Simulation summary

Pt3Pb (Pm-3m), lattice parameters set to Pt3Al values by DFT-HSE06 → softest optical mode frequency at q = 0 (negative if unstable) 129.2 cm⁻¹
ZrVSn (I4/mmm) by PET-OMat-S (machine-learned potential) → softest optical mode frequency at q = 0 (negative if unstable) 89.34 cm⁻¹
NiZrO3 (R-3), +0.5% biaxial strain in the (10-10) plane by MACE-MPA-0 (machine-learned potential) → softest optical mode frequency at q = 0 (negative if unstable) 151.3 cm⁻¹
β-aluminum titanate (Cmcm) by DFT-r2SCAN → softest optical mode frequency at q = 0 (negative if unstable) 166.6 cm⁻¹, direction-averaged optical dielectric constant 3.851, isotropically averaged refractive index n(λ → ∞) 1.962; vs lab value: refractive index = 2.025 (at 589 nm, least principal value)
WNi4Al3 (I4/mmm) by DFT-HSE06 → softest optical mode frequency at q = 0 (negative if unstable) 78.98 cm⁻¹
Mg3Ga2O6 (R3m) by DFT-r2SCAN → softest optical mode frequency at q = 0 (negative if unstable) 65.67 cm⁻¹, direction-averaged optical dielectric constant 3.324, isotropically averaged refractive index n(λ → ∞) 1.823, birefringence Δn (ne − no) -0.059
Hf2WAl3 (R-3m), [0001] axis strained by +3%, remaining dimensions unchanged by PET-OMAD-S (machine-learned potential) → softest optical mode frequency at q = 0 (negative if unstable) 88.93 cm⁻¹
Ti2MoNi (P4/mmm) by DFT-PBEsol → softest optical mode frequency at q = 0 (negative if unstable) 114.4 cm⁻¹
RbNaHgF6 (P312) by PET-MAD-S 1.6 (machine-learned potential) → softest optical mode frequency at q = 0 (negative if unstable) 48.19 cm⁻¹
MgZn2S3 (P3m1) by CAM-B3LYP → softest optical mode frequency at q = 0 (negative if unstable) 43.32 cm⁻¹
K2BaSnI6 (R3), uniaxial [11-20] strain of +0.8% by DFT-PBEsol → softest optical mode frequency at q = 0 (negative if unstable) 25.87 cm⁻¹
L12 TiPd3 (Pm-3m), uniaxial [111] strain of +3% by AM05 → softest optical mode frequency at q = 0 (negative if unstable) 126.5 cm⁻¹
TaNbCu3Al3 (P4mm) by DFT-HSE06 → softest optical mode frequency at q = 0 (negative if unstable) 110.7 cm⁻¹
lead tetrafluoride (I4/mmm), biaxial ε∥ = +1.5%, (001) plane by rev-vdW-DF2 → softest optical mode frequency at q = 0 (negative if unstable) 106.6 cm⁻¹
K2TlPO4 (Imm2) by r²SCAN+D3(BJ)-ATM → softest optical mode frequency at q = 0 (negative if unstable) 50.10 cm⁻¹, direction-averaged optical dielectric constant 3.049, isotropically averaged refractive index n(λ → ∞) 1.746
ScNbP2 (R-3m), on the lattice of ScZrP2 by DFT-HSE06 → softest optical mode frequency at q = 0 (negative if unstable) 132.9 cm⁻¹
InGa5As6 (P31m) by PET-OMAD-S (machine-learned potential) → softest optical mode frequency at q = 0 (negative if unstable) 51.60 cm⁻¹, direction-averaged lattice contribution to the thermal conductivity at room temperature 16.06 W m-1 K-1, in-plane (⊥ c) lattice thermal conductivity at room temperature 15.77 W m-1 K-1, lattice thermal conductivity parallel to c (300 K) 16.65 W m-1 K-1, Tr(κL)/3 at room temperature with zero isotopic mass variance 16.17 W m-1 K-1
Ti3IrPdIn3 (P-6) by DFT-PBEsol → softest optical mode frequency at q = 0 (negative if unstable) 76.71 cm⁻¹, phonon-limited in-plane resistivity ρab at room temperature 173.0 μΩ-cm, ρph(300 K) along c 81.74 μΩ-cm, electron-phonon coupling strength λ 0.652, electron mean free path λ (300 K) 2.166 nm
CsInRuH6 (P312) by DFT-r2SCAN → softest optical mode frequency at q = 0 (negative if unstable) 36.58 cm⁻¹, direction-averaged optical dielectric constant 4.222, isotropically averaged refractive index n(λ → ∞) 2.055, birefringence Δn (ne − no) -0.364
HfSSe (P6_3mc) by HSE06+D3(BJ) → softest optical mode frequency at q = 0 (negative if unstable) 22.69 cm⁻¹
ZrNbV4 (F-43m), uniaxial [111] strain of +0.5% by DFT-r2SCAN → softest optical mode frequency at q = 0 (negative if unstable) 154.3 cm⁻¹
Ta2AuZn (Cmm2) by DFT-PBEsol → softest optical mode frequency at q = 0 (negative if unstable) 49.02 cm⁻¹, electron-phonon coupling strength λ 0.570, electron mean free path λ (300 K) 5.893 nm
Ba2RuTlO6 (Fm-3m) by DFT-r2SCAN (remark: not the ground state) → softest optical mode frequency at q = 0 (negative if unstable) -103.7 cm⁻¹
HfTi3Mo2Pt2 (I4mm), biaxial ε∥ = +2.4%, (110) plane by DFT-HSE06 → softest optical mode frequency at q = 0 (negative if unstable) 60.70 cm⁻¹
Ca2NI (P6_3/mmc), biaxial ε∥ = +1%, (10-10) plane by DFT-PBEsol → softest optical mode frequency at q = 0 (negative if unstable) 49.87 cm⁻¹, direction-averaged optical dielectric constant 5.810, isotropically averaged refractive index n(λ → ∞) 2.410
ScAuAg (I4mm) by PET-MAD-S 1.6 (machine-learned potential) → softest optical mode frequency at q = 0 (negative if unstable) 107.4 cm⁻¹
Ba3Lu4O9 (R32), +1% biaxial strain in the (0001) plane by DFT-r2SCAN → softest optical mode frequency at q = 0 (negative if unstable) 25.53 cm⁻¹, direction-averaged optical dielectric constant 4.007, isotropically averaged refractive index n(λ → ∞) 2.002, birefringence Δn (ne − no) 0.035
silver gallium telluride (P3m1) by r²SCAN+rVV10 → softest optical mode frequency at q = 0 (negative if unstable) -40.80 cm⁻¹
NbAl2C2 (R-3m) by DFT-PBEsol → softest optical mode frequency at q = 0 (negative if unstable) 201.6 cm⁻¹
Sc4Se3STe2 (C2), +2% biaxial strain in the (010) plane, other dimensions held by DFT-r2SCAN → softest optical mode frequency at q = 0 (negative if unstable) 33.71 cm⁻¹, direction-averaged optical dielectric constant 9.013, isotropically averaged refractive index n(λ → ∞) 3.002
Al3P2As (P6_3mc) by GFN1-xTB (tight binding) → softest optical mode frequency at q = 0 (negative if unstable) 42.37 cm⁻¹
HfSnTe4 (I-4) by PET-OMAD-S (machine-learned potential) → softest optical mode frequency at q = 0 (negative if unstable) 36.32 cm⁻¹